DFT results

KAgPuBr6 in P-31c
functional: r2SCAN+U
mean Bader basin volume (K): 23.0 Å³
mean Bader basin volume (Ag): 20.3 Å³
mean Bader basin volume (Pu): 19.4 Å³
mean Bader basin volume (Br): 41.7 Å³